Q: What does DFT (PBEsol) give for a neutral Sb vacancy (site 4 of 6) in GaAl5Sb6 (space group Cm) (36-atom cell, from the pure elements) (remark: doubtful)?
A: The E_f is 3.23 eV.

Task: estimate the DFT (PBE) result for the (110) surface of TiMoSi4 (space group F222) (8.2 Å film).
Answer: N(E) within ~0.2 eV of E_F 0.524 states/eV per atom

Q: What does PBE+D3(BJ) give for the (001) K₂MgH₂F₂ surface (space group I4/mmm) (6.6 Å slab)?
A: The surface energy per unit area is 0.28 J/m2.

Q: What does HSE06@PBE give for the (112̄0) K₂Be₂AsP surface (space group P6̄m2) (7.6 Å slab)?
A: The EA is 1.83 eV.

Q: What does GLLB-SC give for MgCd₂ZnTe₂S₂ (space group P1)?
A: The reciprocal of the direction-averaged inverse hole effective mass is 0.386 mₑ.

Task: estimate the r2SCAN meta-GGA result for a sheet of HfSSe.
Answer: ionization energy 6.02 eV

Q: What does WC give for Zn₅C₂Te (space group P31m) ((0001) biaxial strain ε_∥ = -2%, ordered-cell indexing)?
A: The calculated energy separation between the highest filled and lowest empty states is 0.032 eV.

Q: What does PBE+D3(BJ) give for an ultrathin sheet of WMoS₄ (space group Pm) (1L)?
A: The E_f is -0.89 eV atom⁻¹.

Q: What does rev-vdW-DF2 give for Te substituting for S (Te_S) in Hf₂Si₂SeS (space group P4mm) (1/4 substitution) (remark: doubtful: it includes the strain energy of another functional's geometry)?
A: The substitution energy is 2.69 eV.

Q: What does WC give for Pb substituting for Cr (Pb_Cr) in NaLiCr₂F₈ (space group Immm) (1/6 substitution)?
A: The net magnetic moment of the simulation cell (spin only) is 14 μB and the largest on-site spin moment is 2.753 μB.

Task: estimate the SevenNet-l3i5 (machine-learned potential) result for a neutral Na vacancy (next to 6 Li, 3 Se and 1 Te) in Na2Li2TeSe (space group R3m) (24-atom cell, from the pure elements).
Answer: E_f 1.61 eV

Q: What does DFT (PBEsol) give for the (101̄0) α-Ta₂C surface (space group P3̄m1) (13.5 Å slab) (remark: doubtful: it includes the strain energy of another functional's geometry)?
A: The surface energy per unit area is 4.02 J/m2.

Task: estimate the r2SCAN meta-GGA result for neutral antisite Nb on the P sublattice (Nb_P) in NbP (space group I4₁md) (+1% biaxial (001) strain, 36-atom supercell, P-rich conditions).
Answer: E_f 7.02 eV

Q: What does MACE-MPA-0 (machine-learned potential) give for ZrTaC₂ (space group P4/mmm)?
A: The average volume per atom is 12.1 A^3/atom.

Q: What does DFT (PBE) give for tetragonal Fe2As (space group P4/nmm)?
A: The N(E) within ~0.4 eV of E_F is 0.981 states/eV per atom, the spin polarisation in the vicinity of the Fermi level is -53.48 % and the largest on-site spin moment is 2.496 μB.
In experiments on it, the ordered moment is 1.28 μB (Cu2Sb type, for Fe, M(I) site).

Task: estimate the MACE-MPA-0+D3(BJ) (machine-learned potential) result for Sc₂InCu₃O₆ (space group C2/m).
Answer: aggregate shear-wave velocity V_S 2.702 km/s and Debye temperature (elastic) 383.4 K

Q: What does TPSS give for the (100) surface of In5P3As2 (space group I-4m2) (6.4 Å film)?
A: The ionization energy is 5.01 eV.

Task: estimate the PBE+D3(BJ) result for an ultrathin sheet of 14H-CdI₂ (space group P3m1) (3 layers thick).
Answer: average nearest-neighbour interatomic distance 3.002 Å, vertical distance between the top and bottom atoms 17.20 Å and avg. interlayer spacing 6.861 Å

Q: What does DFT-LDA give for C15 NbCr₂ (space group Fd3̄m) (remark: doubtful: the average over energy may be far from the value at the Fermi level itself, and can even change the other way)?
A: The N(E) within ~0.4 eV of E_F is 1.033 states/eV per atom.

Task: estimate the r2SCAN meta-GGA result for the (101) PdPb₂ surface (space group I4/mcm) (11.1 Å slab).
Answer: calculated energy band gap 0.00 eV
In the lab, bulk PdPb2 (C16, I4/mcm) shows a band gap of 0 eV (a metal, no gap).

Task: estimate the DFT (PBEsol) result for the (101̄0) NbSiC₂ surface (space group P6₃mc) (11.1 Å slab).
Answer: electron work function 4.24 eV

Task: estimate the HSE06 hybrid DFT result for Ba₅P₄ (space group Pnma) (remark: doubtful: the k-mesh, or the interpolation on it, may be too coarse).
Answer: calculated energy band gap 1.73 eV

Task: estimate the PET-OMAD-S (machine-learned potential) result for the (100) W₃Mo₂ surface (space group C2/m) (7.0 Å slab).
Answer: surface energy per unit area 3.67 J/m2

Q: What does DFT (PBEsol) give for BaSrSbVO₆ (space group Pm)?
A: The mean nearest-neighbour (NN) distance of barium for a coordination number of 7 is 2.702 Å and the mean nearest-neighbour (NN) distance of strontium for a coordination number of 7 is 2.596 Å.

Q: What does DFT-LDA give for Si substituting for Ga (Si_Ga) in AlGaN₂ (space group P3m1) (1/9 substitution)?
A: The calculated largest E_g near the Fermi energy is 3.038 eV and the calculated energy separation between the highest filled and lowest empty states is 0.000 eV.

Task: estimate the DFT (PBE) result for N substituting for Si (N_Si) (next to 1 C) in Si₇C (space group P4̄3m) (1/28 substitution).
Answer: substitution energy -1.07 eV

Task: estimate the HSE06 hybrid DFT result for Ga₃Al₂P₄As (space group R3m).
Answer: calculated direct band gap 2.223 eV

Q: What does PET-MAD-S 1.6 (machine-learned potential) give for Pt₂GeSi (space group P2₁) (remark: doubtful)?
A: The G_Hill is 48.23 GPa, the E_Hill is 132.5 GPa, the Voigt-Reuss-Hill Poisson ratio ν_VRH is 0.374, the polycrystalline longitudinal sound velocity is 4.293 km/s, the aggregate shear-wave velocity V_S is 1.927 km/s and the Debye temperature (elastic) is 258.5 K.

Q: What does HSE06@PBE give for an ultrathin sheet of rhombohedral Bi₂Se₃ (2 layers thick)?
A: The ionization energy is 5.92 eV.

Task: estimate the SevenNet-l3i5 (machine-learned potential) result for W₂NbC₃ (space group Cm).
Answer: G_Hill 168.8 GPa, E_Hill 426.8 GPa, highest zone-center phonon frequency of the computed cell 689.1 cm⁻¹, Voigt-Reuss-Hill Poisson ratio ν_VRH 0.264, polycrystalline longitudinal sound velocity 6.435 km/s and aggregate shear-wave velocity V_S 3.644 km/s

Q: What does PET-OMat-S+D3(BJ) (machine-learned potential) give for Bi₄Sb₃AsSe₆Te₆ (space group Pm)?
A: The G_Hill is 18.35 GPa, the E_Hill is 46.89 GPa, the highest zone-center phonon frequency of the computed cell is 195.0 cm⁻¹ and the excess enthalpy over a mechanical mixture of Cm Bi₂Sb₂Se₃Te₃ and Cm Bi₂As₂Se₃Te₃ is 2.001 meV atom⁻¹.

Task: estimate the r²SCAN+D3(BJ)-ATM result for Sb substituting for Te (site 2 of 2) in Mg4S3Te (space group Pm) (1 in 4) (remark: doubtful).
Answer: net magnetic moment of the simulation cell (spin only) 0.333 μB and largest on-site spin moment 0.097 μB